Simulation summary

Calculations on interstitial hydrogen in amorphous InGaZnO$_4$ quenched at 3 K/ps (168-atom model no. 3) with HISS (remark: a learned potential made the glass; the activation energy is too high, to judge by measurements) yield a long-range migration barrier from the deepest site (charge +1) of 1.26 eV.